r2SCAN predicts that La7Al4B36 (I4/mmm) has a magnetic moment of 0.00 μB/atom. r2SCAN gives Ti3Sn2O8 (Pbam) a magnetic moment of 0.00 μB/atom. r²SCAN+rVV10 gives monoclinic AgCdAlTe$_3$ (Cm) a magnetic moment of 0.00 μB/atom. HSE06 gives orthorhombic GaCrMo$_2$O$_8$ (Immm) a magnetic moment of 0.00 μB/atom. r²SCAN+rVV10 gives BaIr2P2 (I4/mmm) a magnetic moment of 0.00 μB/atom. r²SCANh gives monoclinic Hf$_{11}$MoN$_{16}$ (P2) a magnetic moment of 0.00 μB/atom. r2SCAN predicts that trigonal Co$_{15}$IrPt$_{56}$ (P$\bar{3}$1m) has a magnetic moment of 0.68 μB/atom. r2SCAN predicts that orthorhombic Hf$_2$WO$_6$F$_2$ (Cmm2) has a magnetic moment of 0.00 μB/atom.